First-principles data

With LAK, we obtain for low-temperature LaIr2Si2 (r2SCAN structure) a product ρλ of resistivity and mean free path (constant mean free path, along a) of 27.3 ×10⁻¹⁶ Ω m², a product ρλ of resistivity and mean free path (constant mean free path, along c) of 11.8 ×10⁻¹⁶ Ω m² and a product ρλ of resistivity and mean free path (constant mean free path, from the conductivity's mean over directions) of 19.0 ×10⁻¹⁶ Ω m². With r2SCAN-D4/SMD//B3LYP-D4, we obtain for the aqueous cleavage of the Ge-Ge bond of GeH(SiH3)2-GeH3 (a cluster model of SiGe) by water (3 further explicit waters, in pure water, direct path with no adduct) (remark: this method missed its lab check; the change with temperature is unreliable; ωB97M-V's barriers for Ge and SiGe are far above those from measured etch rates) a log10 of the Eyring rate per bond in s⁻¹ (80 °C, in pure water) of -15.2 and a log10 of the Eyring rate per bond in s⁻¹ (160 °C, in pure water) of -11.4. Calculations on the aqueous reaction with reactants HF and Si(OH)(CH2SiH3)3 and products SiH3(CH3) and SiF(OH)(CH2SiH3)2 (undissociated molecules at 1 mol/L in pure water, no explicit solvent) with LC-ωPBE-D3(BJ)/SMD//B3LYP-D4 (remark: checked against only a few measurements; the continuum hydrates HF too weakly) yield a Gibbs energy of reaction at 25 °C of -126.8 kJ/mol. With RPBE ΔSCF on r2SCAN+rVV10 geometries, we obtain for a surface Ni atom (bonded to 4 Si, and to S of the adsorbate; 0.2 Å above the adsorbate-free surface's top heavy atom) beside intact adsorbed EtSH on bare NiSi(010), in the setting Pnma, whose b is the shortest axis (coverage 0.89 per nm²) (remark: its lab check passed, but had no case like this; the thin slab distorts; the surface is metastable, as it has a lower form; at best metastable, as a reacted form is lower) a core-level Ni 2p3/2 binding-energy shift (relative to the substrate's own line) of -0.63 eV. Calculations on Gd on Sn's site in rutile SnO2 [P42/mnm] with DD-RSH-CAM (remark: a lower state may be missing; the carriers may be the host's own; a charge may not be stable; a further charge may be stable; this method missed its lab check) yield a highest stable charge of 1 e. Calculations on Cl substituting for Si at the coincidence interface of tetragonal MoSi2(110) with Ta-terminated WC-type TaN(0001) (one solute atom per 0.71 nm², matched at 4:9 surface cells, rotated by 0.1°, TaN strained by 2.8% and 2.5%) with DFT (PBEsol) (remark: the same calculation in r2SCAN missed its lab check; an idealized interface, with no sites tried inside the TaN; the conductor would break within itself first) yield a Rice-Wang change in the work of separation per solute atom (negative if embrittling) (solute on the MoSi2 fracture surface) of -3.02 eV. With B3LYP-D4/C-PCM, we obtain for the intermediate in the aqueous cleavage of the Si-O bond of Si(OH)3-OSiH3 (a cluster model of SiO2) by OH⁻ with N(CH3)4⁺ (3 further explicit waters, etchant at 1 mol/L, its parts already together, associative path; at this point: adduct) a Si-O distance (bond to the leaving group) of 1.770 Å. Calculations on one HCl molecule in densified a-SiO2 (at one cell's bottleneck, in a ring of 10 Si and 10 O atoms, centred 2.08 Å from the nearest atom of the undisturbed glass, closest contact H to O 1.97 Å) with transition-state theory on r2SCAN+rVV10 (remark: not checked against measurements; the glass is a bond-switching model; for the intact gas, which may also react with the glass; uncertain by an order of magnitude or more; a real film may be far more permeable) yield a log10 of the permeability in mol/(m s Pa) (that cell's, dilute gas, 25 °C) of -44.6, a log10 of the permeability in mol/(m s Pa) (that cell's, dilute gas, 200 °C) of -33.9, a log10 of the permeability in mol/(m s Pa) (that cell's, dilute gas, 400 °C) of -28.4 and a log10 of the permeability in mol/(m s Pa) (that cell's, dilute gas, 900 °C) of -22.7.